Calculated properties

Calculations on CCHCHCHCHC* dissociation to CCHCHCCHC* + H* at the (0001) surface of ruthenium with rev-vdW-DF2 yield a C-H distance in the transition state (breaking bond) of 1.56 Å, a magnitude of the transition state's imaginary frequency (rigid slab) of 841 cm-1, a net Bader charge on the adsorbate in the transition state of -1.29 e and a zero-point correction to the forward barrier of -0.18 eV.

With rev-vdW-DF2, we obtain for the elementary step CH3CH2CHCH2* → CH3CH2CHCH* + H* on the Si-terminated (011) surface of PtSi (axes b < a < c) a C-H distance in the transition state (breaking bond) of 1.80 Å, a magnitude of the transition state's imaginary frequency (rigid slab) of 652 cm-1, a net Bader charge on the adsorbate in the transition state of -1.15 e and a zero-point correction to the forward barrier of -0.15 eV.

Calculations on the reaction CH3CH(CH3)OH* → CH3C(CH3)OH* + H* on Ir(111) with rev-vdW-DF2 yield a C-H distance in the transition state (breaking bond) of 1.86 Å, a magnitude of the transition state's imaginary frequency (rigid slab) of 616 cm-1, a net Bader charge on the adsorbate in the transition state of 0.27 e and a zero-point correction to the forward barrier of -0.18 eV.

With rev-vdW-DF2, we obtain for Rh(211): cyclo[C(C)CHCHCHCH]* → cyclo[C(C)CCHCHCH]* + H* a C-H distance in the transition state (breaking bond) of 1.63 Å, a magnitude of the transition state's imaginary frequency (rigid slab) of 798 cm-1, a net Bader charge on the adsorbate in the transition state of -0.46 e and a zero-point correction to the forward barrier of -0.12 eV.

Calculations on CH2NC(CH3)NC* dissociation to CHNC(CH3)NC* + H* at the (0001) surface of cobalt with rev-vdW-DF2 yield a C-H distance in the transition state (breaking bond) of 1.59 Å, a magnitude of the transition state's imaginary frequency (rigid slab) of 844 cm-1, a net Bader charge on the adsorbate in the transition state of -1.05 e and a zero-point correction to the forward barrier of -0.13 eV.

With rev-vdW-DF2, we obtain for CH3NH2(ads) → CH2NH2(ads) + H(ads) on Si-terminated tetragonal MoSi2(112) (remark: the barrier may be too low, as DFT didn't follow the whole path) a C-H distance in the transition state (breaking bond) of 2.46 Å, a magnitude of the transition state's imaginary frequency (rigid slab) of 47 cm-1, a net Bader charge on the adsorbate in the transition state of -0.14 e and a zero-point correction to the forward barrier of -0.21 eV.

With rev-vdW-DF2, we obtain for CH3CH* → CH2CH* + H* on Al/Rh-terminated RhAl(110) a C-H distance in the transition state (breaking bond) of 1.58 Å, a magnitude of the transition state's imaginary frequency (rigid slab) of 808 cm-1, a net Bader charge on the adsorbate in the transition state of -0.52 e and a zero-point correction to the forward barrier of -0.12 eV.

Calculations on the reaction cyclo[C(CHCH3)CHCHCHCH]* → cyclo[C(CHCH3)CCHCHCH]* + H* on Ni/Si-terminated NiSi(111) with rev-vdW-DF2 (remark: the surface itself rearranges) yield a C-H distance in the transition state (breaking bond) of 1.92 Å, a magnitude of the transition state's imaginary frequency (rigid slab) of 712 cm-1, a net Bader charge on the adsorbate in the transition state of -2.55 e and a zero-point correction to the forward barrier of -0.18 eV.

With rev-vdW-DF2, we obtain for HCHO* dissociation to HCO* + H* at the (111) surface of nickel a C-H distance in the transition state (breaking bond) of 1.55 Å, a magnitude of the transition state's imaginary frequency (rigid slab) of 773 cm-1, a net Bader charge on the adsorbate in the transition state of -0.49 e and a zero-point correction to the forward barrier of -0.15 eV.

Calculations on the decomposition of adsorbed Mo(N(CH3)2)4 to adsorbed Mo(CH3NCH2)(N(CH3)2)3 and adsorbed H on molybdenum (110) precovered with 14.3 silicon atoms per square nanometer (1.75 nm² surface supercell) with rev-vdW-DF2 yield a C-H distance in the transition state (breaking bond) of 1.73 Å, a magnitude of the transition state's imaginary frequency (rigid slab) of 204 cm-1, a net Bader charge on the adsorbate in the transition state of 0.18 e and a zero-point correction to the forward barrier of -0.12 eV.

With rev-vdW-DF2, we obtain for the elementary step CH3CH* → CH3C* + H* on the Al-terminated (110) surface of γ-TiAl a C-H distance in the transition state (breaking bond) of 1.65 Å, a magnitude of the transition state's imaginary frequency (rigid slab) of 925 cm-1, a net Bader charge on the adsorbate in the transition state of -1.99 e and a zero-point correction to the forward barrier of -0.15 eV.

With rev-vdW-DF2, we obtain for CHC(O)CH2O* dissociation to CHC(O)CHO* + H* at the (111) surface of copper a C-H distance in the transition state (breaking bond) of 1.69 Å, a magnitude of the transition state's imaginary frequency (rigid slab) of 764 cm-1, a net Bader charge on the adsorbate in the transition state of -1.33 e and a zero-point correction to the forward barrier of -0.20 eV.

With rev-vdW-DF2, we obtain for the decomposition of surface-bound CH to surface-bound carbon and hydrogen atoms on nitrogen/titanium-terminated TiN(100) a C-H distance in the transition state (breaking bond) of 2.05 Å, a magnitude of the transition state's imaginary frequency (rigid slab) of 554 cm-1, a net Bader charge on the adsorbate in the transition state of -0.26 e and a zero-point correction to the forward barrier of -0.16 eV.

Calculations on dissociation of adsorbed CH3CHCH2N(CH3)CH3 into CH3N(CH3)CH2CHCH2* and H* on Al-terminated θ-CuAl2(001) with rev-vdW-DF2 yield a C-H distance in the transition state (breaking bond) of 1.93 Å, a magnitude of the transition state's imaginary frequency (rigid slab) of 385 cm-1, a net Bader charge on the adsorbate in the transition state of -0.98 e and a zero-point correction to the forward barrier of -0.18 eV.

Calculations on the surface reaction CH3OH* → CH2OH* + H* on the Ni-terminated δ-Ni2Si(100) surface (axes b < a < c) with rev-vdW-DF2 yield a C-H distance in the transition state (breaking bond) of 1.61 Å, a magnitude of the transition state's imaginary frequency (rigid slab) of 942 cm-1, a net Bader charge on the adsorbate in the transition state of -0.14 e and a zero-point correction to the forward barrier of -0.16 eV.